- In2Ga2BAs5 [No. 44], ordered, space group Imm2, 20% unlike pairs: HSE06 total-energy difference E − E(ordered I-4m2) -3.425 meV/atom